Calculated properties

Q: What does r2SCAN+rVV10 give for C₉H₁₁BBrF₄FeO₂Sb (space group P1̄)?
A: The mean Bader charge on bromine atoms is -0.49 e and the mean Bader charge on fluorine atoms is -0.87 e.